First-principles data

formula & symmetry & case & method & result \\
\hline
Pt₅NiCu₆ & Immm & neutral nickel on the platinum site (site 1 of 3), 36-atom cell & WC & electronic DOS in a window of about ±0.4 eV centered on the Fermi energy 1.277 states/eV per atom \\
cadmium hexafluorozirconate(001) & Fm3̄m & 4.2 Å film & DFT-HSE06 & calculated lowest direct bandgap 6.586 eV \\
Al₄Ti₃C₆ & R3̄m & - & DFT-r2SCAN & cell length a 3.214 Å; c-axis length 47.08 Å \\
V₃FeGaSe₈ & R3m & neutral vanadium vacancy, 26-atom cell, from the pure elements & PET-OMat-S (machine-learned potential) & formation energy 2.96 eV \\